v2-sregTM run on ordered ZnS0.25Se0.75 in P3m1, neutral interstitial copper atom, supercell size: 32 atoms (remark: doubtful: the moment doesn't fit the electron count, so bands are partly filled on this k-mesh) finished: net μ_spin per cell = 0.660 μ_B, highest spin moment of any atom = 0.118 μ_B
r2SCAN+D3(BJ)-ATM run on Y2Se2Te in Immm, Sb substituting for Te, 1 in 7 finished: net μ_spin per cell = 1 μ_B, highest spin moment of any atom = 0.495 μ_B
DFT-PBEsol run on Cd2Zn2SSe3 in Amm2, neutral Cd vacancy, 32-atom cell (remark: doubtful) finished: net μ_spin per cell = 0.283 μ_B, highest spin moment of any atom = 0.048 μ_B
optPBE-vdW run on TlSe-type In0.5Ga0.5Te in I4/mcm, nickel replacing gallium, sublattice concentration 1/8 (remark: doubtful: the moment doesn't fit the electron count, so bands are partly filled on this k-mesh) finished: net μ_spin per cell = 1.831 μ_B, highest spin moment of any atom = 0.872 μ_B
LDA+U run on nickel(II) metavanadate in Amm2, nitrogen replacing oxygen (2-fold site), doped with 16.7% nitrogen finished: net μ_spin per cell = 3 μ_B, highest spin moment of any atom = 1.742 μ_B
PBEsol+U run on AuCrF6 in R-3, cadmium replacing chromium, sublattice concentration 1/4 finished: net μ_spin per cell = 6 μ_B, highest spin moment of any atom = 2.232 μ_B
SOGGA run on lithium chromium diphosphate in P2_1, nitrogen replacing oxygen (site 1 of 7), sublattice concentration 1/28 finished: net μ_spin per cell = 11 μ_B, highest spin moment of any atom = 2.778 μ_B
PBEsol+SOC run on wurtzite MgTe in P63mc, Hf substituting for Mg, 1 in 18 (remark: doubtful: the moment doesn't fit the electron count, so bands are partly filled on this k-mesh) finished: net μ_spin per cell = 1.879 μ_B, highest spin moment of any atom = 0.968 μ_B, maximum absolute local orbital moment = 0.314 μ_B
mBEEF run on ilmenite-type CuO3V in R-3, cadmium replacing vanadium, sublattice concentration 1/8 finished: net μ_spin per cell = 3 μ_B, highest spin moment of any atom = 0.524 μ_B
BLYP run on Cu3InO6 in C2/m, mercury replacing copper (4-fold site), sublattice concentration 1/9 (remark: doubtful: the run may have ended in a false, metastable or unconverged electronic or spin state) finished: net μ_spin per cell = 0.031 μ_B, highest spin moment of any atom = 0.007 μ_B
optB86b-vdW run on B3Ga2N5 in Cm, neutral vacant nitrogen site (site 5 of 5), supercell size: 30 atoms (remark: doubtful: the moment doesn't fit the electron count, so bands are partly filled on this k-mesh) finished: net μ_spin per cell = 0.509 μ_B, highest spin moment of any atom = 0.069 μ_B
DFT-PBEsol run on CuFHO in P2_1/c, neutral vacant oxygen site, supercell size: 32 atoms finished: net μ_spin per cell = 0.000 μ_B, highest spin moment of any atom = 0.596 μ_B
BEEF-vdW run on beta-K2SO4-type dibarium silicate, scandium replacing barium (20-fold site), sublattice concentration 1/8 finished: net μ_spin per cell = 0.999 μ_B, highest spin moment of any atom = 0.530 μ_B
r2SCAN+rVV10 run on epsilon-molybdic oxide, zinc replacing molybdenum, doped with 12.5% zinc finished: net μ_spin per cell = 4 μ_B, highest spin moment of any atom = 1.555 μ_B
DFT-PBEsol run on Co2GaSc3 in P4/mmm, neutral scandium on the gallium site, supercell size: 24 atoms (remark: doubtful) finished: net μ_spin per cell = 2.991 μ_B
r2SCAN+D3(BJ) run on In3AlSe6 in Cm, Zr substituting for In (4-fold site), 1 in 12 (remark: doubtful) finished: net μ_spin per cell = 0.375 μ_B, highest spin moment of any atom = 0.067 μ_B